The reaction CH3* + H* → CH4(g) (recombinative desorption) at two bonded surface atoms (Ga-CH3 and N-H) on otherwise adsorbate-free GaAs(110) surface (A = 1.35 nm² per surface cell) was studied in rev-vdW-DF2//r2SCAN+rVV10 (remark: r2SCAN+rVV10 missed its lab check on barriers), where its activation energy Ea equals 1.97 eV and its reverse activation energy from the adsorbed products equals 1.37 eV. The reaction O-H* + Mn(iPr-amd)2 → O-Mn(iPr-amd)* + HiPr-amd (first ligand exchange; iPr-amd = N,N'-diisopropylacetamidinato) on OH-terminated α-cristobalite SiO₂(101), 4.9 single SiOH/nm² (A = 1.63 nm² per surface cell) was studied in HSE06-D3(BJ)//r2SCAN+rVV10 (remark: r2SCAN+rVV10 missed its lab check on barriers; a lower path may exist; a second program differs on some of this step's energies), where its activation barrier relative to the adsorbed state equals 0.14 eV, its saddle-point energy relative to the separated reactants equals -1.21 eV, its reverse activation energy from the adsorbed products equals 0.55 eV and its maximum uphill energy along the full pathway through desorption, from any state to any later one equals 0.90 eV. The reaction Me* + H* → CH4 (ligand's removal by adsorbed hydrogen; following CH4 → Me* + H*) on Pt(111) surface, no adsorbates or surface termination groups (A = 1.07 nm² per surface cell) was studied in r2SCAN+rVV10 (remark: not checked against measurements; its electronic state is in doubt), where its activation energy Ea equals 0.85 eV and its reverse activation energy from the adsorbed products equals 0.62 eV. The reaction S-H* + Ti(NMe2)4 → S-Ti(NMe2)3* + HNMe2 (first ligand exchange) on Ge(100)-(2×1) with each dimer carrying SH on one atom and H on the other, SH always on the same side of the row (A = 1.28 nm² per surface cell) was studied in r2SCAN+rVV10 (remark: this method missed its lab check on barriers; no saddle was found; the barrier from the intact adsorbed state is unknown), where its Ea (relative to the path's starting point) equals 0.00 eV and its maximum uphill energy along the full pathway through desorption, from any state to any later one equals 0.55 eV. The etch step (*Si)(*SiH)Si(OH)2 + H2O(g) → (*SiH)Si(OH)3 + *SiH (H2O breaking the Si-Si back bond; once the site has reacted with 1 H2O) on H-covered Si(110) with one adatom bound to each topmost Si (simulation cell of 1.25 nm²) was studied in RPBE//r2SCAN+rVV10 (remark: r2SCAN+rVV10 missed its lab check on barriers), where its activation barrier relative to the adsorbed reactants equals 1.23 eV, its relative TS energy (separated reactants = 0) equals 1.03 eV, its reverse barrier height equals 2.49 eV and its overall barrier height (largest energy of any state relative to any preceding state) equals 1.23 eV. Within HSE06-D3(BJ)//r2SCAN+rVV10, the reaction N-H* + SiH3(NiPr2) → N-SiH3* + HNiPr2 (first ligand exchange) on aminated monoclinic HfO2(001), with 3.8 bridging NH2 and 3.8 bridging OH per nm² (in-plane supercell area of 1.06 nm²) (remark: r2SCAN+rVV10 missed its lab check on barriers) is found to have an energy barrier relative to the adsorbed reactants of 0.91 eV, a relative energy of the TS (separated reactants = 0) of 0.01 eV and a reverse activation energy relative to the adsorbed products of 0.55 eV. Within HSE06-D3(BJ)//r2SCAN+rVV10, the reaction O-H* + InMe2(dmp) → O-InMe(dmp)* + CH4 (first ligand exchange; dmp = 3-dimethylaminopropyl) on OH-covered wurtzite ZnO(0001) with 5.6 bridging OH groups per nm² (A = 1.08 nm² per surface cell) (remark: r2SCAN+rVV10 missed its lab check on barriers; the polar slab has an unscreened field) is found to have an Ea from an intermediate of 1.05 eV, a saddle-point energy relative to the separated reactants of -0.88 eV and a reverse activation energy from the adsorbed products of 1.09 eV. The reaction N-SiH2(NHtBu)* + NH2 → N-SiH(NHtBu)* + NH3 (hydrogen abstraction by a radical; following N-H* + SiH2(NHtBu)2 → N-SiH2(NHtBu)* + tBuNH2; the grafted Si is bonded to one NH of the surface) on (0001) surface of β-Si₃N₄ covered with NH₂ (6.0 nm⁻²) and NH (6.0 nm⁻²) (in-plane supercell area of 1.50 nm²) was studied in r2SCAN+rVV10 (remark: not checked against measurements), where its energy barrier relative to the adsorbed reactants equals 0.09 eV, its relative energy of the TS (separated reactants = 0) equals -0.21 eV, its reverse activation energy relative to the adsorbed products equals 0.88 eV and its maximum rise in energy from any state to a later one on the full reaction and desorption profile equals 0.31 eV. The etch step CF3I(g) → CF3 (on 1 O) + I (on 3 In) (CF3I breaking its C-I bond) on bare bixbyite In2O3(111) (1.78 nm² cell) was studied in HSE06-D3(BJ)//r2SCAN+rVV10 (remark: not checked against measurements), where its activation barrier relative to the adsorbed reactants equals 1.56 eV, its relative TS energy (separated reactants = 0) equals 0.71 eV, its reverse barrier height equals 4.54 eV and its overall barrier height (largest energy of any state relative to any preceding state) equals 1.56 eV. Within rev-vdW-DF2//r2SCAN+rVV10, the reaction O-H* + Ge2H6 → O-GeH3* + GeH4 (first ligand exchange; GeH3 = germyl) on (0001) surface of α-Al₂O₃, hydroxylated with 15.3 bridging OH per nm² (in-plane supercell area of 1.37 nm²) (remark: r2SCAN+rVV10 missed its lab check on barriers) is found to have an energy barrier relative to the adsorbed reactants of 1.75 eV, a relative energy of the TS (separated reactants = 0) of 1.39 eV, a reverse activation energy relative to the adsorbed products of 1.43 eV and a maximum rise in energy from any state to a later one on the full reaction and desorption profile of 1.75 eV. The reaction H* + H* → H2(g) (recombinative desorption) at two neighbouring top atoms (Ge-H and Sn-H) on H-covered Ge(111) (1.25 nm² cell) was studied in r2SCAN+rVV10 (remark: this method missed its lab check on barriers), where its activation energy Ea equals 1.43 eV and its reverse activation energy from the adsorbed products equals 0.28 eV. The ligand transfer F* + SiH2Cl2 → Cl* + SiH2FCl, which hands Cl to a top Ga atom (originally bonded to 3 F and 2 O) on fluorinated β-Ga2O3(010), with 11.6 F per nm² (1.37 nm² cell) was studied in HSE06-D3(BJ)//r2SCAN+rVV10 (remark: r2SCAN+rVV10 missed its lab check on barriers; a lower path may exist; the surface is metastable, as it has a lower form), where its activation barrier relative to the adsorbed state equals 0.07 eV, its transition-state energy vs. reactants at infinite separation equals -0.73 eV and its reverse activation energy from the adsorbed products equals 0.21 eV. The reaction NH* → N* + H* (decomposition of an adsorbed fragment; the group's H moves to a surface Ge atom that is two bonds from its site) bridging the two atoms of one dimer (Si and Si) on otherwise clean Si₀.₅Ge₀.₅(001)-(2×1) strained to the Si lattice constant (−2.0%) (A = 2.36 nm² per surface cell) was studied in r2SCAN+rVV10 (remark: this method missed its lab check on barriers; one random arrangement of the alloy), where its activation energy Ea equals 1.99 eV and its activation energy of the reverse reaction equals 1.80 eV. The reaction CoCp(CO)2 → Co(C5H5)(CO)* + CO* (dissociative adsorption) on Ta(110) surface, no adsorbates or surface termination groups (A = 1.23 nm² per surface cell) was studied in RPBE//r2SCAN+rVV10 (remark: r2SCAN+rVV10 missed its lab check on barriers; a structure isn't fully relaxed), where its activation barrier relative to the adsorbed state equals 0.29 eV and its saddle-point energy relative to the separated reactants equals -3.46 eV. The etch step NF3(g) → F (on 1 In) + NF2 (on 1 As) (NF3 breaking its N-F bond) on bare In0.5Ga0.5As(110) (1.46 nm² cell) was studied in RPBE//r2SCAN+rVV10 (remark: not checked against measurements; the alloy is an ordered stand-in), where its activation barrier relative to the adsorbed reactants equals 0.17 eV, its relative TS energy (separated reactants = 0) equals 0.36 eV, its reverse barrier height equals 1.61 eV and its overall barrier height (largest energy of any state relative to any preceding state) equals 0.36 eV. Within HSE06-D3(BJ)//r2SCAN+rVV10, the reaction O-H* + AlMe2(OiPr) → O-AlMe(OiPr)* + CH4 (first ligand exchange) on anatase TiO₂(001) with a terminal hydroxyl coverage of 4.7 OH/nm² (A = 1.28 nm² per surface cell) (remark: r2SCAN+rVV10 missed its lab check on barriers; a barrierless path may exist) is found to have an activation barrier relative to the adsorbed state of 0.76 eV, a saddle-point energy relative to the separated reactants of -1.49 eV and a reverse activation energy from the adsorbed products of 1.64 eV. The reaction Ga(C2H5)2* → GaC2H5* + H* + C2H4(g) (β-hydride elimination; the group's β H atom goes to a surface Ga atom that is three or more bonds from its site) at two bonded surface atoms (Ga-H and Sb-Ga(C2H5)2) on otherwise adsorbate-free GaSb(110) surface (A = 1.58 nm² per surface cell) was studied in RPBE//r2SCAN+rVV10 (remark: not checked against measurements), where its activation energy Ea equals 1.43 eV, its reverse activation energy from the adsorbed products equals 0.60 eV and its maximum uphill energy along the full pathway through desorption, from any state to any later one equals 1.43 eV. Within r2SCAN+rVV10, the reaction N-H* + SiH3(NiPr2) → N-SiH3* + HNiPr2 (first ligand exchange) on (101̄0)-oriented GaN functionalized with a single NH₂ at every surface Ga site and a single H at every surface N site (in-plane supercell area of 0.99 nm²) (remark: this method missed its lab check on barriers; a higher saddle may lie on the way) is found to have an energy barrier relative to the adsorbed reactants of 0.97 eV, a relative energy of the TS (separated reactants = 0) of 0.34 eV, a reverse activation energy relative to the adsorbed products of 0.81 eV and a maximum rise in energy from any state to a later one on the full reaction and desorption profile of 0.97 eV. The ligand transfer F* + NbCl5 → Cl* + NbFCl4, which hands Cl to a top Al atom (originally bonded to 5 F) on α-AlF3(01-12) at its fivefold site (1.92 nm² cell) was studied in rev-vdW-DF2//r2SCAN+rVV10 (remark: r2SCAN+rVV10 missed its lab check on barriers; no saddle was found; the ligand ends on another atom), where its activation barrier relative to the adsorbed state equals 1.54 eV. The reaction Ti(NMe2)4 → Ti(NMe2)3* + NMe2* (dissociative adsorption) on Cu(110) surface, no adsorbates or surface termination groups (A = 1.08 nm² per surface cell) was studied in RPBE//r2SCAN+rVV10 (remark: r2SCAN+rVV10 missed its lab check on barriers; a structure isn't fully relaxed; crowded by its periodic images), where its activation barrier relative to the adsorbed state equals 0.75 eV, its saddle-point energy relative to the separated reactants equals 2.10 eV, its activation energy of the reverse reaction equals 0.50 eV and its energetic span δE, max(Ej − Ei) with state j after state i equals 2.10 eV. The reaction Hf-O + H2 → Hf-H + H-O of one molecule with one Hf-O bond in a-La₂Hf₂O₇ (at one 2.15 Å bond picked for a low transition state and for a low product, with the attacked Hf bonded to 6 O, and the leaving O to 2 Hf and 2 La at angles of 90°, 123° and 126° to the bond) was studied in rev-vdW-DF2 on r2SCAN+rVV10 geometries (remark: barely checked against measurements; a learned potential made the glass; other bonds change too; probably about 0.2 eV too low, to judge by coupled cluster on molecules; the search is unsure in glasses with a metal), where its transition-state energy above the molecule's lowest state beside the bond equals 0.10 eV.